trigonal Sr3Fe2GaO9 (strontium iron gallium oxide) (space group P-3m1), Zn-on-Fe substitution, 1 out of 6; DFT-PBEsol; ΔE_sub: 1.5 eV
orthorhombic Cs2InCrI3Cl3 (space group Fmm2); PBEsol+U (remark: doubtful: it includes the strain energy of another functional's geometry); enthalpy of mixing ΔH_mix from the Fm-3m end members Cs2InCrCl6 and Cs2InCrI6: 21.00 meV atom⁻¹
tetragonal TiPt9Pd2 intermetallic (space group P4/mmm); DFT-PBEsol; DOS within ~0.4 eV of EF: 1.124 states/eV per atom
hexagonal ZrPd2Sb (zirconium palladium antimonide) (space group P6_3/mmc), neutral Zr-site vacancy, 32 atoms per supercell, pure elements as reference; rev-vdW-DF2 (remark: doubtful: it includes the strain energy of another functional's geometry); formation enthalpy: 2.9 eV
chi-WCo3, Mn-on-W substitution, 1 out of 6; DFT-PBEsol; lattice parameter a: 5.024 Å; c lattice constant: 4.026 Å; average distance from the impurity site to the 12 nearest atoms: 2.483 Å; volume change per atom: -1.333 %
orthorhombic ZrGeSiN4 (space group I2_12_12_1), neutral N-site vacancy (4-fold site), 28 atoms per supercell, pure elements as reference; hybrid DFT (HSE06) (remark: doubtful: it includes the strain energy of another functional's geometry); formation enthalpy: 2.9 eV
tetragonal Ta2W3TiC6 (tantalum tungsten titanium carbide) (space group P4mm), N-on-C substitution (next to 4 Ta and 2 W), 1 out of 24; BEEF-vdW; DOS within ~0.4 eV of EF: 0.398 states/eV per atom
stannite-type Cu2ZnGeS4, Si-on-Zn substitution, 1 out of 4; DFT (r2SCAN); lattice parameter a: 5.341 Å; c lattice constant: 10.52 Å; average distance from the impurity site to the 4 nearest atoms: 2.142 Å; volume change per atom: 1.276 %
cubic Ra2TlTaO6 (radium thallium tantalum oxide) (space group Fm-3m), (110) surface, thickness t = 6.0 Å; hybrid DFT (HSE06); avg. NN distance rNN: 2.148 Å; geometric slab thickness excluding atomic radii: 5.296 Å; minimum distance between any two atoms: 1.827 Å
orthorhombic Ge3C2(110) slab (space group Imm2), thickness t = 11.4 Å; HISS+SOC (remark: doubtful: this k-mesh is coarse for a metal); valence band maximum below the vacuum level: 5.0 eV
tetragonal TaPd6Te (tantalum palladium telluride) (space group P4/mmm), Pt-on-Pd substitution (next to 8 Pd and 4 Ta), 1 out of 24; TM (remark: doubtful: it includes the strain energy of another functional's geometry); ΔE_sub: -0.3 eV
L10 NbIr(101) slab, thickness t = 6.9 Å; DFT (r2SCAN) (remark: doubtful: the cell's symmetry or starting geometry may have kept it from a lower structure); geometric slab thickness excluding atomic radii: 4.734 Å; minimum distance between any two atoms: 2.636 Å
rhombohedral Mg2CrMn3S8 (magnesium chromium manganese sulfide) (space group R-3m), As-on-S substitution (next to 1 Mg and 3 Mn), 1 out of 16; SevenNet-l3i5 (machine-learned potential); ΔE_sub: 1.5 eV
RuNi2Cu2Al5 (space group Amm2); DFT-PBEsol; θD from elastic constants: 485.1 K
half-Heusler TiPtGe (space group F-43m), Mo substituting for Ge, 25% Mo; r2SCAN+D3(BJ)-ATM (remark: doubtful: the moment doesn't fit the electron count, so bands are partly filled on this k-mesh); total spin moment per cell: 1.75 μB; highest spin magnetic moment among all atomic sites: 1.258 μB
AgSnMnTe3 (silver tin manganese telluride), thin (001)-oriented layer, around 9 Å in thickness, indices relative to the ordered structure's axes; MS-B86bl; vacuum work function: 4.7 eV
HfMo23Ge8 (space group I-4m2); hybrid DFT (HSE06); DOS within ~0.4 eV of EF: 0.400 states/eV per atom
γ′-GaSe (space group R-3m), sheet, 2 layers; r2SCAN+D3(BJ); avg. NN distance rNN: 2.442 Å; distance between the outermost atomic planes: 12.74 Å; avg. interlayer spacing: 8.007 Å
monoclinic Y3RhNi intermetallic (space group P2_1/m), (010) surface, thickness t = 3.9 Å; DFT (LDA); vacuum work function: 2.3 eV
triclinic ZnVO3 (zinc vanadium oxide) (space group P-1), (001) surface, thickness t = 10.0 Å; hybrid DFT (HSE06); conduction band minimum below the vacuum level: 3.7 eV
A15 Mo3Ge, W-on-Mo substitution, 8.33% W-doped; hybrid DFT (HSE06); DOS within ~0.4 eV of EF: 0.399 states/eV per atom
cubic WRuGe2 (tungsten ruthenium germanide) (space group Fm-3m), neutral W-on-Ru antisite, 32-atom supercell; r2SCAN+SOC; DOS within ~0.4 eV of EF: 0.795 states/eV per atom
mu-Nb6Ni7; DFT-PBEsol; enthalpy of formation: -0.2 eV/atom
T′-La2CuO4 (space group I4/mmm), C-on-O substitution (6-fold site), 1 out of 20; PBEsol+DMFT; largest long-lived d-shell local moment in the paramagnetic state: 0.029 μB; maximum equal-time d-shell moment: 0.556 μB
rhombohedral CdGa4Sb4S(11-20) slab (space group R3m), thickness t = 6.4 Å; DFT-PBEsol; theoretical min. direct gap: 0.459 eV
monoclinic TaMn2S6 (tantalum manganese sulfide) (space group C2/m), neutral Mn-site vacancy, 27 atoms per supercell, pure elements as reference; r2SCAN+rVV10; formation enthalpy: 3.8 eV
RaFAt (space group P4/nmm), (101) surface, 8.3 Å film; DFT (r2SCAN); valence band maximum below the vacuum level: 4.3 eV
AuZn (space group P213), (001) surface, 10.0 Å film; DFT-PBEsol; surface energy per unit area: 1.0 J/m²
tetragonal BaTiNiAs2 (barium titanium nickel arsenide) (space group I-4m2), (100) surface, thickness t = 10.0 Å; hybrid DFT (HSE06); magnetization M: 0.1 μ_B/atom
Rb2LiAs (space group Cmcm); DFT-PBEsol; arithmetic mean of the Voigt and Reuss shear moduli: 7.61 GPa; VRH-averaged elastic modulus E: 19.72 GPa; Poisson's ratio (Voigt–Reuss–Hill average): 0.295; polycrystalline P-wave velocity: 2.870 km/s; polycrystalline transverse sound velocity: 1.547 km/s
monoclinic K3RbNa2Ir2Br12 (space group Cm); DFT (r2SCAN) (remark: doubtful: it includes the strain energy of another functional's geometry); enthalpy of mixing ΔH_mix from the P-3m1 end members Rb2NaIrBr6 and K2NaIrBr6: -0.014 meV atom⁻¹
orthorhombic La5Pd2Ga intermetallic (space group Fmmm), neutral Pd self-interstitial, 32-atom supercell; hybrid DFT (HSE06); DOS within ~0.4 eV of EF: 0.783 states/eV per atom